Within Meep, on r²SCAN, SrIr2Si2 (space group I4/mmm) is found to have a contrast of the mask's dense lines of 98.0 % and a mask's difference in best focus between two pitches of 5.7 nm.